When Y₂CuAgSe₄ (#6) is calculated with DFT-HSE06, the energy of mixing from YCuSe2 and YAgSe2 in the P3m1 structure is 8.665 meV/atom.